Calculated properties

[DFT (r2SCAN)] molybdenum (Im3̄m, cubic), ordered alloy with Ga on 1 of 16 Mo sites, neutral Mo₁₅Ga supercell, space group Pm-3m, uniaxial tension along [100], transverse stresses relaxed: true stress at 15% tensile strain = 25.3 GPa, true stress at 17.5% tensile strain = 22.6 GPa
[DFT (r2SCAN)] ruthenium (P6₃/mmc, hexagonal), ordered alloy with Ca on 1 of 16 Ru sites, cell formula Ru₁₅Ca, SG P6̄m2, charge 0, tensile axis [0001], other σ_ij = 0 (remark: run without spin, though a magnetic state lies lower at the highest stress): true stress at 15% tensile strain = 28.0 GPa, true stress at 17.5% tensile strain = 28.1 GPa, true stress at 20% tensile strain = 27.4 GPa